Simulation summary

compound, system, theory, remark, result
"indium zinc oxide (amorphous, 2 In per 1 Zn)", "Zn atom (bonded to 4 O; 2.64 Å from the defect) at two interstitial H from a split H2 (charge 0; as one H on metal and a hydroxyl; the metals nearest to either H are Zn at 1.6 Å, Zn at 2.4 Å, In at 2.5 Å, Zn at 2.6 Å and In at 2.7 Å)", r²SCAN, not checked against measurements; a learned potential made the glass; with the core hole its sign may differ, initial-state Zn 1s binding-energy shift (relative to its element's mean in the defect-free film) 0.16 eV; initial-state Zn 1s binding-energy shift (relative to the same atom without the defect) 0.00 eV
"gallium zinc oxide (amorphous, 1 Ga per 2 Zn)", "Zn atom (bonded to 4 O; 3.59 Å from the defect) at an O vacancy holding one H (charge -1; as H on metal; the missing O was bonded to 1 Ga and 3 Zn; nearest metals Zn at 1.8 Å, Zn at 1.9 Å, Zn at 1.9 Å, Ga at 2.3 Å and Zn at 3.2 Å)", r²SCAN, "not checked against measurements; a learned potential made the glass; metals trap two of the electrons, and in HSE06 such forms are almost never as stable as charge +1; without the cell's charged background, about 0.2 eV higher per unit of positive charge; with the core hole its sign may differ", initial-state Zn 1s binding-energy shift (relative to its element's mean in the defect-free film) -0.14 eV; initial-state Zn 1s binding-energy shift (relative to the same atom without the defect) -0.16 eV
"indium zinc oxide (amorphous, 1 In per 5 Zn)", "Zn atom (bonded to 4 O; 2.64 Å from the defect) at an O vacancy (charge +2; the missing O was bonded to 2 In and 2 Zn; nearest metals In at 2.4 Å, In at 2.5 Å, Zn at 2.6 Å, Zn at 2.6 Å and Zn at 3.4 Å)", r²SCAN, "not checked against measurements; a learned potential made the glass; without the cell's charged background, about 0.2 eV higher per unit of positive charge; with the core hole its sign may differ", initial-state Zn 1s binding-energy shift (relative to its element's mean in the defect-free film) 0.26 eV; initial-state Zn 1s binding-energy shift (relative to the same atom without the defect) 0.28 eV
a-In–Ga–Zn–O with cation ratio In:Ga:Zn = 2:1:2, "Zn atom (neighbours O at 1.89, 1.92, 2.01 and 2.05 Å; nearest metal In at 2.87 Å), undefected host, quenched structure no. 6", r²SCAN, not checked against measurements; a learned potential made the glass, initial-state Zn 1s binding-energy shift (relative to its element's mean in the defect-free film) 0.04 eV
"gallium zinc oxide (amorphous, 1 Ga per 1 Zn)", "Zn atom (bonded to 4 O; 3.87 Å from the defect) at an O vacancy (charge +2; the missing O was bonded to 2 Ga and 2 Zn; nearest metals Ga at 2.2 Å, Zn at 2.4 Å, Zn at 2.5 Å, Ga at 2.6 Å and Ga at 3.2 Å)", r²SCAN, "not checked against measurements; a learned potential made the glass; without the cell's charged background, about 0.2 eV higher per unit of positive charge; with the core hole its sign may differ", initial-state Zn 1s binding-energy shift (relative to its element's mean in the defect-free film) 0.03 eV; initial-state Zn 1s binding-energy shift (relative to the same atom without the defect) 0.13 eV